First-principles data

At the r2SCAN meta-GGA level, an O atom (bonded to 3 In and 1 Ga; 3.53 Å from the defect) at interstitial H (charge +1; as a hydroxyl; nearest metals Ga at 2.4 Å, Zn at 2.7 Å, In at 2.7 Å, Ga at 2.8 Å and In at 3.2 Å) in amorphous In-Ga-Zn oxide (In:Ga:Zn = 3:2:1) (remark: not checked against measurements; a learned potential made the glass; without the cell's charged background, about 0.2 eV higher per unit of positive charge; with the core hole its sign may differ) shows an O 1s binding energy shift without final-state effects, relative to the O average in the defect-free film of 0.36 eV and an initial-state chemical shift of the O 1s XPS binding energy from the same atom's defect-free value of 0.34 eV.
According to r2SCAN ΔSCF on r2SCAN+rVV10 geometries, a C atom (in C8H20N2OTa; bonded to 3 H and C; one of 5 alike) of the adsorbed product of the step O-Ta(NtBu)(NEt2)2* + H2O → O-Ta(NtBu)(NEt2)(OH)* + HNEt2 (earlier: Ta(NtBu)(NEt2)3 binds at O-H and loses NEt2 as HNEt2) on amorphous InGaZnO₄ surface at a coverage of 6.9 OH per nm² (coverage 0.86 per nm²) (remark: its lab check passed, but had no case like this; one small patch, and a learned potential made the glass; the surface is metastable, as it has a lower form; the product may have lower forms) has a C 1s binding energy (referenced to the vacuum level of the adsorbate-free surface, calibrated to one measured line) of 289.04 eV.
At the RPBE//r2SCAN+rVV10 level, the reaction Si* + F* + iPrOH(g) → Si(OiPr)* + HF(g) at a top Si atom (originally bonded to 3 N and 1 F) on β-Si3N4(0001) with 6.0 F and 6.0 NH per nm² (1.50 nm² cell) (remark: not checked against measurements) shows a ΔE_rxn for the ligand-uptake step of 0.68 eV.
According to optB88-vdW//rev-vdW-DF2, Ni(CO)4 adsorbed on Al/Ni-terminated NiAl(110) precovered with 22.4 Ni per nm² (0.94 nm² cell) (remark: the same calculation in rev-vdW-DF2 missed its lab check on clean surfaces; the surface itself rearranges; an adsorbed state may be short-lived; it may split as it lands) has an adsorption energy relative to that on the clean surface (positive = destabilized) of -1.06 eV.
At the harmonic transition-state theory on rev-vdW-DF2 level, the reaction Cu(acac)2* → Cu(acac)* + acac* on Al-terminated θ-CuAl2(001) precovered with 5.5 C2H5 per nm² (1.83 nm² cell, acac: acetylacetonate) (remark: this method missed its lab check on clean surfaces' barriers; the surface itself rearranges; the layer rearranges into a higher form than its reference, and a lower one may exist; an adsorbed state may be short-lived; it may split as it lands; may be too fast, as any rise to the separated fragments isn't counted) shows a log10 k_f(200 °C) in s⁻¹ of 12.8, a log10 k_f(300 °C) in s⁻¹ of 13.0 and a log10 k_f(400 °C) in s⁻¹ of 13.1.
At the GGA-PBEsol level, the amorphous phase of W₅₄B₃₆N₁₀ (melt-quenched) (remark: some light atoms bonded to each other; a learned potential made the glass) shows a typical N–N nearest-neighbor distance of 2.71 Å, a typical distance from N to its nearest B neighbor of 2.79 Å, a typical distance from N to its nearest W neighbor of 2.01 Å, a typical B–B nearest-neighbor distance of 1.76 Å, a typical distance from B to its nearest W neighbor of 2.22 Å and a typical W–W nearest-neighbor distance of 2.69 Å.
At the r2SCAN+rVV10 level, the reaction O-H* + AlMe2(OiPr) → O-AlMe(OiPr)* + CH4 (first ligand exchange) on Ge(100)-(2×1), with one OH and one H on each dimer, and every OH on the same side of the row (1.28 nm² cell) shows a transition-state interatomic distance of the H–C bond made in the reaction of 1.50 Å, a transition-state interatomic distance of the Al–O bond made in the reaction of 1.82 Å, a d(O–H) at the TS (bond cleaved) of 1.17 Å, a d(Al–C) at the TS (bond cleaved) of 2.11 Å and a lower bound on the imaginary frequency of the transition state of 1199 cm^-1.
At the HSE06 hybrid DFT level, a Si dangling bond backed by three C near the nitrided SiO₂/4H-SiC interface on the polar faces (0.7 Å into the 4H-SiC from interface 1, the Si face, (0001), of 4H-SiC against nitrided SiO2, total charge 0, reaction: Si• + NH3 → Si-NH2 + H) (remark: one path at one site in one model; the bonds that change differ from those named; not checked against measurements) shows an E_TS − E(DB⁰) − E(NH₃, gas) of 1.04 eV and an energy of the final state with respect to the neutral dangling bond plus free NH₃ of 0.74 eV.
According to HISS, an O vacancy near the interface of Al2O3 on Ga-terminated GaAs(001) (0.1 Å into the amorphous Al2O3 from interface 2, the lower cation-terminated (001) face of GaAs against Al2O3, at a site bonded to 1 Al + 2 Ga, Fermi level at the VBM of GaAs, against O2 molecules) (remark: one site in one model; not checked against measurements) has a formation energy (q = +1) of 4.48 eV, a formation energy (q = 0) of 4.36 eV, a formation energy (q = -1) of 6.43 eV and a formation energy (q = -2) of 8.25 eV.
According to r2SCAN on HSE06 geometries, the La(Hf)–W(Hf) pair in monoclinic HfO₂ (charge -2, spin 3/2, about C1 symmetry, nucleus: La with 7 O at 2.24 to 2.48 Å, part of the defect, 3.83 Å from the atom with the most spin) (remark: hardly checked against measurements for such a metal; the isotropic part lacks core polarization) has an A_iso(¹³⁹La) of 4.02 MHz and a lanthanum-139 axial hyperfine parameter b (with A∥ = a + 2b) of -0.42 MHz.
According to r2SCAN molecular dynamics, one impact of a neutral 25 eV Kr atom on amorphous SiO2 with 1.4 free OH per nm² (incident along the normal, aimed at a point 0.1 Å from the highest Si atom, on a line that passes 1.28 Å from O at the top and 1.96 Å from H 0.1 Å above the top, slab at 0 K) (remark: the total energy wasn't well conserved; one trajectory, not a mean; a learned potential made the glass) has a final E_k(remaining atoms) at t = 405 fs of 6.78 eV, a ΔPE at the last time step (405 fs) of 9.29 eV and a final energy loss to the surrounding solid through damping after 405 fs of 9.18 eV.
At the r2SCAN meta-GGA level, an O atom (bonded to 2 In and 2 Ga at 1.92 to 2.29 Å) in amorphous In-Ga-O with In:Ga = 1:2 (defect-free, quenched sample 7) (remark: such values missed their lab check; a learned potential made the glass) shows a ¹⁷O quadrupole coupling constant (C_Q) of 1.43 MHz and an asymmetry parameter η of the electric field gradient tensor of 0.35.
At the harmonic transition-state theory on RPBE//rev-vdW-DF2 level, dissociation of adsorbed H₂ into 2 adsorbed H atoms on Ir(211) at a F precoverage of 14.6 nm⁻² (1.09 nm² cell) (remark: the layer has a lower arrangement that the search missed; the layer rearranges into a higher form than its reference, and a lower one may exist; getting through the layer probably has a higher barrier) shows a log10 k_f(200 °C) in s⁻¹ of 3.1, a log10 k_f(300 °C) in s⁻¹ of 4.2, a log10 k_f(400 °C) in s⁻¹ of 5.0 and a decadic logarithm of the reactive sticking coefficient at 300 °C in the absence of blocking by the layer of -7.8.
According to rev-vdW-DF2//r2SCAN+rVV10, the etch step (*Ge)(*Si)(*SiH)GeH + H2O(g) → (*Ge)(*Si)GeH(OH) + *SiH2 (H2O breaking the Ge-Si dimer bond) on Si₀.₅Ge₀.₅(100)(2×1) with two H per dimer (one on each atom) (at the Ge that starts bonded to H at 1.54, Si at 2.40, Si at 2.46 and Ge at 2.44 Å, whose 2.46 Å bond breaks, 1.22 nm² cell) (remark: not checked against measurements; one random arrangement of the alloy) has a ΔE_ads prior to reaction (< 0 when bound) of -0.22 eV and an energy of the product state with respect to the non-interacting reactants of -0.05 eV.
According to r2SCAN+rVV10 on r2SCAN geometries, mode I cleavage on (101̄1) in Sc [P6₃/mmc] (cut between atomic planes 2.10 Å apart) (remark: not checked against measurements) has an ideal work of separation to form two surfaces relaxed with (1×1) periodicity of 2.86 J/m2, an ideal work of separation W_sep to create two unrelaxed surfaces of 2.95 J/m2 and an ideal cleavage strength (rigid separation, estimated at the opening where the r2SCAN stress peaks) of 12.1 GPa.
At the PBEsol on r2SCAN+rVV10 geometries level, a Pca2_1 Hf₀.₅Zr₀.₅O₂(111) ferroelectric capacitor with Pt(111) electrodes under short-circuit boundary conditions (6 cation planes thick, ordered alloy, fcc Pt strained to fit the film, abrupt single-domain model, polarization counted from cubic fluorite, with La in place of all the outermost cations and 1/2 O removed for each outermost cation at its top interface, at the top electrode) (remark: the same calculation in r2SCAN+rVV10 missed its lab check; an electrode reconstructed; includes any change in the interface's bonding) shows an n-type Schottky barrier for P away from the electrode relative to P toward it of 0.35 eV.
At the G0W0@r2SCAN + r2SCAN relaxation energies level, Clᵢ in Al₂MgO₄ spinel [Fd3̄m] (remark: a lower state may be missing; not converged with the cell's size; the host's gap may be too narrow; the guest may have taken a host atom's site; not checked against measurements) shows a (+1/0) charge transition level above the VBM of 4.34 eV.
At the r2SCAN on HSE06 geometries level, vanadium (V, which isn't a vacancy) on In's site in bixbyite In2O3 [Ia-3] (charge +1, spin 1/2, on the In site with 6 O at a mean 2.19 Å, about C2 symmetry, nucleus: In with 6 O at 2.13 to 2.26 Å, 3.35 Å from the atom with the most spin, mean of 2 alike) (remark: the sign means little, as η is near 1) shows a NQCC of ¹¹⁵In of 90.5 MHz.
According to r2SCAN meta-GGA, Y-substituted InGaZnO₄ (R3m, 11.1% of the Zn sublattice, 1.4×10²¹ cm⁻³) (crystal with Ga and Zn in separate layers, periodic array of neutral dopants, at the undoped r2SCAN lattice, no spin-orbit coupling) (remark: not checked against measurements) has a Fermi level relative to the conduction band minimum in the rigid-band model of the undoped host with the same number of electrons of 1.338 eV and a DOS at the Fermi level in the rigid-band approximation (undoped host, same electron density) of 2.1e+21 per eV per cm³.
According to DD-PBE0, H interstitial in amorphous In-Sn-O (In:Sn = 1:1) (mean over sites) (remark: a learned potential made the glass; not checked against measurements; some of its traps are shallow in r2SCAN, and may ionise in a larger cell) has a (+1/−1) charge transition level below the CBM of -0.64 eV and a depth of the ε(+1/-1) transition level below the CBM, after any downhill hop at each charge of -0.66 eV.
According to r2SCAN on HSE06 geometries, Ca on Ga's site next to Fe on Ga's site in wurtzite GaN [P63mc] (charge +1, spin 5/2, about Cs symmetry) (remark: the ground state is unsure) has a total spin-up minus spin-down population of the Ca atoms of 0.04 electrons, a total spin-up minus spin-down population of the Fe atoms of 3.40 electrons, a total spin-up minus spin-down population of the Ga atoms of 0.10 electrons and a total spin-up minus spin-down population of the N atoms of 1.46 electrons.
At the LC-ωPBE-D3(BJ)/SMD//B3LYP-D4 level, neutral hydrolysis in water of the Sn–O bond in the Sn silicate cluster model SnF₃–OSi(OH)₃ (3 further explicit waters, in pure water, hydrolysis) (remark: this method missed its lab check; the metal has fewer neighbors than in many solids, so may react far more easily than its film; the metal may hold too few waters; ωB97M-V's barriers on metals are below measured ones; forms with a further bridge, which can be much lower, were left out) shows a Gibbs free energy of activation ΔG‡ at 25 °C for the greatest climb from the reactants or any previously reached minimum of 71.5 kJ mol⁻¹ and a log10 of the pseudo-first-order Eyring rate constant per bond in s⁻¹ at 25 °C in pure water of 0.3.
According to r2SCAN meta-GGA, S-decorated O vacancy near the interface of amorphous Al₂O₃ on amorphous SiO₂ (0.6 Å into the amorphous Al2O3 from interface 1) (remark: one site in one model; not checked against measurements) has an energy required to remove the S atom to a free neutral atom at fixed defect charge +1 of 3.61 eV, an energy required to remove the S atom to a free neutral atom at fixed defect charge 0 of 4.37 eV, a binding energy E_b referenced to an isolated S atom, positive for a bound state, for the Fermi level at the middle of the amorphous Al₂O₃ band gap of 4.37 eV and a dissociation energy for release of a free S atom, E_F = E_CBM of a-Al₂O₃ of 4.37 eV.
At the harmonic transition-state theory on r2SCAN+rVV10//rev-vdW-DF2 level, the reaction Rh(EtCp)(cod)* + O* → Rh(cyclo[CH2CH2CHCHCH2CHCHCH])(EtCp)* + OH* on Rh(100) (cod: 1,5-cyclooctadiene) (remark: the same calculation in rev-vdW-DF2 missed its lab check on barriers; an adsorbed state has a lower form, perhaps behind a barrier; a lower path, on which other bonds change too, may exist) shows a log10 of the site-normalized forward rate constant in s⁻¹ at unit coverages, 200 °C of -2.2, a log10 of the site-normalized forward rate constant in s⁻¹ at unit coverages, 300 °C of 0.4 and a log10 of the site-normalized forward rate constant in s⁻¹ at unit coverages, 400 °C of 2.3.
According to LC-ωPBE-D3(BJ)/SMD//B3LYP-D4, the process Si(OH)₂(NH₂)₂ + H₂O₂ → NH₃ + Si(OH)₂(NH₂)(OOH) in the aqueous phase (undissociated molecules at 1 mol/L in pure water, no explicit solvent) (remark: checked against only a few measurements) has a Gibbs free energy of reaction at 25 °C of -21.7 kJ mol⁻¹.
At the optB86b-vdW level, parallel-stacked bilayer PbCl₂ of CdI₂ type with AbC–AbC layer sequence (sites lettered from the bottom, anions in capitals) (remark: not checked against measurements) shows a d_int (distance between the layers' facing atomic planes) of 2.713 Å, an ω_shear (rigid layers) of 16.6 cm^-1 and an interlayer breathing mode frequency in the rigid-layer approximation of 25.4 cm^-1.
At the r2SCAN meta-GGA level, a regular Ge-Ge bond with added H near the interface of GeO2 on Ge(001) (model 2) (0.0 Å into the Ge from interface 1) (remark: one site in one model; the passivant doesn't stay bonded at the defect; not checked against measurements) shows a binding energy E_b (> 0 if bound) with respect to the H interstitial 8.6 Å deep in Ge, for E_F at the Ge VBM of 1.57 eV, a binding energy relative to interstitial H at a depth of 8.6 Å in the Ge (positive if bound) with the Fermi level at Ge midgap of 1.57 eV and a binding energy E_B in the n-type limit (E_F at the Ge CBM, reference: H interstitial 8.6 Å into the Ge, positive means bound) of 1.39 eV.
According to GGA-PBEsol, anatase TiO2 with 1 Mg for Ti and 2 Sb for Ti in 16 formula units (lowest arrangement found, stress-free, space group C2, the ideal anatase cell's axes a ≤ b) (remark: not checked against measurements) has a cell parameter a of 3.799 Å, a cell length b of 3.799 Å, a unit cell parameter c of 9.667 Å and a volume per formula unit of 34.87 Å3.
At the r2SCAN meta-GGA level, the Al(La)–V(La) pair in hexagonal La₂O₃ [P3̄m1] (charge -3) shows a Bader charge of one O atom 4.3 Å from the defect center of -1.40 e, a Bader charge of one O atom 4.4 Å from the defect center of -1.40 e, a Bader charge of one O atom 4.6 Å from the defect center of -1.42 e, a Bader charge of one O atom 4.8 Å from the defect center of -1.37 e, a Bader charge of one O atom 5.2 Å from the defect center of -1.41 e and a Bader charge of one La atom 5.9 Å from the defect center of 2.06 e.
According to r2SCAN meta-GGA, ZnSe (F-43m) with Na on 6.25% of the Zn sites (1.4×10²¹ cm⁻³) (periodic array of neutral dopants, at the undoped r2SCAN lattice, no spin-orbit coupling) (remark: not checked against measurements) has a Fermi level position below the valence band maximum of 0.186 eV and a CBM position above E_F of 2.147 eV.
At the r2SCAN meta-GGA level, an O atom (bonded to 1 In and 3 Zn; 3.97 Å from the defect) at an O vacancy with one H 3.8 Å away (charge -1; as H on metal; the missing O was bonded to 1 In, 1 Ga and 2 Zn; the metals nearest to the vacant site are Zn at 1.6 Å, In at 1.6 Å, Zn at 2.1 Å, Zn at 2.4 Å and Ga at 2.9 Å) in amorphous InGaZnO_x (In/Ga/Zn molar ratio 1/1/4) (remark: such values missed their lab check; a learned potential made the glass; it may ionize in a larger cell; metals trap two of the electrons, and in HSE06 such forms are almost never as stable as charge +1) shows a ¹⁷O quadrupole coupling constant (C_Q) of 1.89 MHz and an asymmetry parameter η of the electric field gradient tensor of 0.76.
At the RPBE level, diffusion of the Pd(Pt)-V(Pt) complex in Pt [Fm3̄m] (path: the lowest for long-range travel) (remark: a rival form or path lies close; the same calculation in PBEsol missed its lab check) shows a lowest eigenvalue of the saddle-point elastic dipole tensor relative to the orientation-averaged ground state (positive for lattice expansion) of 0.4 eV, an intermediate principal value of the saddle-point elastic dipole tensor relative to the orientation-averaged ground state (positive = expansive) of 3.1 eV and a largest principal value of the saddle-point elastic dipole tensor relative to the orientationally averaged ground-state dipole tensor (positive for lattice expansion) of 9.8 eV.